optB86b-vdW run on tetragonal Pt2ScSrZn [I-4m2, tetragonal], (100) surface plane, 10.4 Å film (remark: doubtful: it includes the strain energy of another functional's geometry) finished: surface energy per unit area = 1.23 J/m^2
DFT-r2SCAN run on rhombohedral AuBiSn2 [R3m, rhombohedral], (11-20) surface plane, 6.4 Å film finished: surface energy per unit area = 0.42 J/m^2